r²SCAN predicts that Zr2NbC3 in P-3m1 has a density of 6.95 g/cm³, an energy above competing phases of 4 meV/atom, a cohesive energy of 7.67 eV/atom and a states at Fermi level of 0.26 per eV per atom.